Calculated properties

According to HSE06 ΔSCF on r²SCAN geometries, a Mg–As defect pair (Mg_Ga–As_Ga) in gallium monoarsenide (GaAs) (charge -1, atom: As with 3 Ga at 2.41 to 2.42 Å and 1 Mg at 2.53 Å, 2.5 Å from the defect) (remark: such values missed their lab check; one k-point can split like atoms by about 0.3 eV) has an As 3d XPS chemical shift relative to the defect-free host of -0.64 eV.